Simulation summary

subsurface O_i at the Si-terminated C49-TiSi2(021) surface, axes a < c < b, the most weakly bound atom of an adsorbed layer of 4.9 O atoms/nm² (4 per cell), with the others left on the surface, most stable site 2.37 to 4.73 Å deep by rev-vdW-DF2 (remark: the real surface would probably be partly covered by its own adatoms) → z(O) − z(top atoms of clean surface) -5.33 Å, distance from the oxygen atom to its nearest silicon neighbor 1.67 Å, distance from the oxygen atom to its nearest titanium neighbor 2.06 Å, distance between O and its nearest O neighbour in the adsorbed layer 6.83 Å, Bader charge on O -1.53 e
the reaction CH3C(CH)C(CH2)CH3* → CH3C(CH)C(CH)CH3* + H* on Al/Ru-terminated RuAl(110) by r2SCAN+rVV10//rev-vdW-DF2 (remark: not checked against measurements; the slab's lower magnetic state isn't used) → reaction energy relative to isolated adsorbed species, without coadsorbate interactions -0.26 eV
HCOOH(a) → HCO(a) + OH(a) on the iridium (100) surface by harmonic transition-state theory on RPBE//rev-vdW-DF2 → log10 of the forward rate constant in s⁻¹ at 200 °C 6.7, log10 of the forward rate constant in s⁻¹ at 300 °C 7.6, log10 of the forward rate constant in s⁻¹ at 400 °C 8.2, 300 °C reverse rate constant per site at unit coverages, log10(k/s⁻¹) 6.0, log10 of the reactive sticking probability at 300 °C -7.4
non-crystalline La2Si2O7, reaction Si-O + H2S → Si-SH + H-O of one molecule with one Si-O bond, for one 1.61 Å Si–O bond chosen for a low-energy transition state, attacked Si bonded to 4 O, leaving O bonded to 1 Si and 2 La at 99° and 109° to that bond by r2SCAN+rVV10 (remark: a learned potential made the glass; other bonds change too; the attacked bond doesn't fully break) → ΔZPE‡ relative to the separated gas molecule and glass host 0.04 eV, ΔE_ZPE for the reaction (starting from the free gas and the empty glass) 0.17 eV
Co in Fm-3m, step along [011] on the (100) surface, unreconstructed, one layer high, from the vicinal (5 -1 1) surface with terraces 6.1 Å wide by DFT (PBEsol) → relaxation-induced lowering of the step energy E_step per repeat unit along the edge 38 meV, additional missing neighbours per period along the step compared with the terraces (within 2.94 Å) 1, period along the step edge 2.45 Å, step height 1.73 Å
amorphous In-Zn oxide (In:Zn = 5:1), Zn atom (neighbours O at 1.99, 2.00 and 2.06 Å; H at 1.62 Å; nearest metal In at 3.13 Å; 1.62 Å from the defect) at an O vacancy holding one H (charge +1; as H on metal; the missing O was bonded to 2 In and 1 Zn; nearest metals Zn at 1.9 Å, In at 2.2 Å, In at 2.6 Å, Zn at 2.7 Å and In at 3.3 Å) by r2SCAN meta-GGA (remark: not checked against measurements; a learned potential made the glass; includes a lasting rearrangement of the glass; without the cell's charged background, about 0.2 eV higher per unit of positive charge; with the core hole its sign may differ) → initial-state chemical shift of the Zn 1s binding energy from its mean in the defect-free film 0.66 eV, initial-state Zn 1s core-level binding energy shift relative to the same atom in the defect-free structure 0.75 eV
OH-covered bixbyite In2O3(111), bridging OH site density 3.4 per nm², reaction O-H* + O-InMe(dmp)* → (O)2In(dmp)* + CH4 (later ligand exchange; following O-H* + InMe2(dmp) → O-InMe(dmp)* + CH4; the grafted In is bonded to one O and one OH of the surface; dmp = 3-dimethylaminopropyl), surface supercell of 1.78 nm² by ωB97M-V//r2SCAN+rVV10 (remark: not checked against measurements) → reaction energy to separated products at the most favourable site found 0.67 eV
hydroxylated α-cristobalite SiO2(101) (single silanols, 4.9 OH/nm²), band of the wag of SiH2 bonded to two O (mixed with the Si-O stretch of OH bonded to Si; one mode per cell) at the reacting site after the step O-SiH2I* + H2O → O-SiH2(OH)* + HI (earlier: SiH2I2 binds at O-H and loses I as HI), simulation cell of 1.6 nm² by rev-vdW-DF2 (remark: not checked against measurements; the product may have lower forms) → IR intensity per cell with the field normal to the surface 3.1 km/mol
zinc blende CdTe in No. 216, palladium incorporated on the cadmium sublattice, total magnetic moment 3 μB for q = +1 and 2 μB for q = 0 by HISS (remark: from an extrapolated curve; such barriers missed their lab check, and real ones can be far lower) → classical barrier to electron trapping by the defect in charge state +1, from configuration-coordinate curves 1.96 eV
FE Hf0.5Zr0.5O2(111) (Pca2_1) between (111)-oriented platinum plates with no voltage across them, 6 cation planes thick, ordered alloy, fcc Pt strained to fit the film, abrupt single-domain model, polarization counted from cubic fluorite, with 1/2 O added and 1/2 H added for each outermost cation at its top interface, polarized away from the top interface by r2SCAN+rVV10 (remark: not checked against measurements; an electrode reconstructed; an electrode reconstructed in the reference capacitor) → Φn(top interface) − Φn(stoichiometric top interface) 0.53 eV
diamond (C), substitutional magnesium, charge q = 0, 2S = 2 by HSE06 hybrid DFT (remark: rough, as its spin state depends on the k-points; rough, as a distortion around the defect is nearly unstable) → Mg–C stretching force constant for the nearest C atom 26.4 eV/Å², bond-stretching force constant between magnesium and each of its 2nd to 4th closest carbon atoms 21.1 eV/Å²
HBr adsorbed on bare Nb(110), coverage 0.81 per nm², intact by r2SCAN+rVV10 (remark: at best metastable, as a reacted form is lower in r2SCAN+rVV10) → energy cost of deforming the surface to its adsorbed geometry 0.06 eV, ΔE_def of the adsorbate 0.01 eV, E_int between the deformed adsorbate and surface -0.51 eV, ΔEc,nl on adsorption (nonlocal dispersion term) -0.18 eV, ΔZPVE upon adsorption 0.02 eV, highest-frequency harmonic mode of the adsorbate 2315 cm^-1
a-InGaO (In:Ga = 1:1), In atom (bonded to 5 O; to 6 O without the defect; 2.69 Å from the defect) at an O vacancy holding one H (charge +1; as H on metal; the missing O was bonded to 3 In and 1 Ga; nearest metals Ga at 1.9 Å, In at 2.3 Å, In at 2.6 Å, In at 2.7 Å and Ga at 3.6 Å) by HSE06 on r2SCAN geometries (remark: such values missed their lab check, which had only other elements; a learned potential made the glass) → nuclear quadrupole interaction constant C_Q(¹¹⁵In) -466 MHz
clean monoclinic ZrO2(-111) surface, surface Zr atom (bonded to 6 O, and to C of the adsorbate; 1.4 Å below the adsorbate-free surface's top heavy atom) beside intact adsorbed GaMe3, at a coverage of 0.75/nm² by r2SCAN on r2SCAN+rVV10 geometries → Bader effective charge of zirconium in the ground state 2.64 e, Bader atomic charge q(Zr) in the core-hole final state, hole charge counted 2.67 e
clean monoclinic HfO2(-111) surface, Cl atom (bonded to Ta; Cl-Ta 2.31 Å; one of 2 alike) of intact adsorbed TaCl5, at a coverage of 0.76/nm² by HSE06 ΔSCF on r2SCAN+rVV10 geometries (remark: not checked against measurements) → core-level Cl 2p3/2 binding-energy shift relative to Cl bonded to Ta in gaseous TaCl5, a mean over 5 such atoms -1.74 eV
polar orthorhombic (Pca21) ZrO2 with La on 6.25% of the cation sites and Nb on 6.25% of the cation sites, clamped to the polar phase's (001) plane at +2% biaxial strain, in its own lowest orientation, one quasi-random Zr28La2Nb2O64 cell by r2SCAN+rVV10 (remark: not checked against measurements) → calculated Eg (counting any defect levels) 3.61 eV
polar Pca2₁ Hf0.5Zr0.5O2 containing Mg on 6.25% of cation sites together with compensating O-site vacancies on 3.12% of O sites, (111) epitaxial film, biaxial strain of +2%, alloy modelled by one Hf15Zr15Mg2O62 SQS, spatially uniform switching via a tetragonal structure by r2SCAN+rVV10 (remark: not checked against measurements; the tetragonal structure is distorted) → polarization reversal barrier 19.3 meV per formula unit, E_reversed − E_initial (dopants fixed in place) -2.0 meV per formula unit, Psp (half the switching charge along c) 41.2 μC cm⁻², out-of-plane Ps 23.4 μC cm⁻²
Al1 C1 V2 in No. 194, iron incorporated on the carbon sublattice by r2SCAN meta-GGA (remark: not checked against measurements) → heat of solution of iron (references: bulk Fe, diamond-phase carbon) 5.20 eV
extra Ir atom in amorphous SiO2 with one OH group per six Si, mean of per-cell minimum-energy sites by r2SCAN+rVV10 on r2SCAN geometries (remark: not checked against measurements; the glass is a bond-switching model; inside a band) → ε(3+/2+) − Ev -0.42 eV
exchange reaction MoHCl3(g) + BH3(g) → MoH2Cl2(g) + BH2Cl(g) by PW6B95-D3(BJ)//ωB97X-D3(BJ) (remark: not checked against measurements) → enthalpy of reaction at 298 K 43.4 kJ/mol
Au in Fm-3m, K migration by the vacancy mechanism, on Au's site, paired with a vacancy of Au by r2SCAN meta-GGA (remark: not checked against measurements) → barrier to long-range 3D migration 0.49 eV, maximum saddle-point energy of the dopant-moving jumps, with the lowest dopant–vacancy pair as zero 0.49 eV, vacancy–solute binding energy, positive for attraction 0.41 eV
[Mo(C2O4)(OH)2(H2O)2] in water, distorted octahedral, triplet, ligand bound by 2 carboxyl O; ligand, in any protonation state: oxalate by B3LYP-D4/C-PCM with no outer waters → distance from the most positive H to its bonded O atom 0.974 Å, zero-point energy 270.3 kJ/mol, ligancy of Mo 6
wurtzite AlN in P63mc, C on N's site next to Ga on Al's site, charge 0, spin 1/2, about C1 symmetry, nucleus: N with 4 Al at 1.89 to 1.92 Å, 3.01 Å from the atom with the most spin by PBEsol on HSE06 geometries → ¹⁴N isotropic hyperfine coupling constant 5.11 MHz, ¹⁴N anisotropic hyperfine constant b (A∥ = a + 2b) 3.52 MHz, e²Qq/h (¹⁴N) 0.38 MHz, integrated spin magnetization in the atom's Voronoi volume 0.068 electrons
third transition state in the aqueous cleavage of the Si-C bond of Si(OH)3-CH3 (a cluster model of a low-k organosilicate) by acid hydrolysis with H3O⁺, 2 further explicit waters, etchant at 1 mol/L, dissociative path; at this point: Si-O forms and 2 H transfers by B3LYP-D4/C-PCM → Si(central)–C(leaving) bond length 3.081 Å, magnitude of the imaginary frequency ν‡ 90 cm^-1, forming Si–O bond distance 3.190 Å, angle between the forming bond and the leaving-group bond 147 degrees
bare Ni(111) surface, ordered monolayer of the sulfonic acid C6H6O3S (R-SO3H → RSO3* + ½ H2, R = phenyl), grafting density 4.81 molecules/nm², 2 per simulation cell by rev-vdW-DF2 (remark: this kind of calculation missed its lab check; such tilts were far too large) → average cant angle of the tails, measured from the surface normal 0.5 degrees
clean 2×1-reconstructed Si(001) surface, band of the antisymmetric Si-Cl stretch of Cl bonded to Si (one mode per cell) at the reacting site after the step SiCl2(g) → SiCl2* (at neighbouring atoms of two dimers in one row (bare Ge and bare Ge)), simulation cell of 2.4 nm² by r2SCAN+rVV10 (remark: the product may have lower forms) → harmonic vibrational frequency 552 cm^-1
P on Si's site with added H near the interface of HfO2/SiO2 on Si(001), 3.1 Å into the Si from interface 1, the upper (001) face of Si against SiO2 by HISS (remark: one site in one model; shallow levels aren't counted; the passivant doesn't stay bonded at the defect) → equilibrium charge state at EF = E_VBM of Si 2 e, defect charge state with the Fermi level at the Si conduction band edge 0.00 e
amorphous Ga-Zn oxide (Ga:Zn = 1:2), 11 O atoms (those within 4 Å of the defect) at an O vacancy (charge +2; the missing O was bonded to 1 Ga and 2 Zn; nearest metals Zn at 2.1 Å, Zn at 2.1 Å, Ga at 2.5 Å, Zn at 2.9 Å and Zn at 3.3 Å) by r2SCAN meta-GGA (remark: not checked against measurements; a learned potential made the glass; includes a lasting rearrangement of the glass; without the cell's charged background, about 0.2 eV higher per unit of positive charge) → average O 1s XPS binding-energy shift (initial-state approximation, referenced to the same atoms without the defect) 0.47 eV
ZnTe (F-43m) with Sb replacing 1.56% of the Te atoms (2.8×10²⁰ cm⁻³), periodic doping, neutral charge state, lattice vectors held at pristine r2SCAN+rVV10 values, SOC off by LAK on r2SCAN geometries (remark: not checked against measurements; its carriers are neither clearly free nor bound) → energy of the L-point electron valley measured from the conduction-band edge, without doping 0.255 eV, L-valley energy shift with respect to the CB edge due to doping -0.005 eV
H-passivated Ge(111), one H per top Ge, with 21.7 nm⁻² O added by adsorption, removal of one surface atom as GeO(g), cell area 1.25 nm² by HSE06//r2SCAN+rVV10 (remark: not checked against measurements; a rebuilt layer, which a real surface needn't reach; an upper bound) → removal energy at the easiest site found, with any ligands taken from the surface 4.05 eV
non-crystalline Ga2O3, reaction Ga-O + NH3 → Ga-NH2 + H-O of one molecule with one Ga-O bond, one typical bond, r = 2.01 Å, θ(Ga–O–Ga) = 112°/136° to it, nearest neighbors of attacked Ga: 6 O, of leaving O: 3 Ga by r2SCAN+rVV10 (remark: this method missed its lab check on reaction energies; a learned potential made the glass; other bonds change too; the search is unsure in glasses with a metal; includes a lasting rearrangement of the glass) → Gibbs energy of reaction ΔrG (25 °C, all partial pressures 1 bar) 2.13 eV, Gibbs energy of reaction ΔrG (400 °C, all partial pressures 1 bar) 2.80 eV, Gibbs energy of reaction ΔrG (900 °C, all partial pressures 1 bar) 3.65 eV
low-density amorphous InGaZnO4 (4.75 g/cm³), mean spectrum of 8 random O atoms, pristine, quenched model 6, 1 eV broadening, energies calibrated against the measured ZnO peak by LAK with a full core hole on r2SCAN geometries (remark: such values missed their lab check; a learned potential made the glass) → O K-edge onset energy (σ = 0.25 Mb) 531.42 eV, centre of gravity of the oxygen K-edge X-ray absorption spectrum over 528–548 eV 538.39 eV, O K-edge XAS peak position (1st of 2 peaks) 533.8 eV, O K-edge photoabsorption peak location (no. 2 of 2) 538.9 eV